When PbSnSSe in Cm is calculated with r2SCAN, the lattice parameter along the a axis is 14.78 angstrom, the b is 4.159 angstrom and the lattice constant c is 8.958 angstrom.

We ran HSEsol on a (100)-oriented surface of Cd₃Hg₂S₃Se₂ in C2 (d_slab = 18.8 Å) and found that its calculated min. direct gap is 1.507 eV.

We ran r2SCAN on a neutral As(Si) center in Ti₂SiAs₃ in P4̄m2 (supercell of 48 atoms) and found that its avg. 1NN radial relaxation around the defect (+ outward, − inward) is 0.036 angstrom and its maximum host-atom displacement is 0.067 angstrom.

We ran HSE06 on Ca₂Li₈As₃P in Pm and found that its calculated energy band gap is 1.59 eV.